Simulation summary

At the r²SCAN+rVV10 level, KNaS (space group P-43m) shows a volume of 28 Å³/atom.
At the PBE level, beta-Cu3Ti shows a volume of 13 Å³/atom.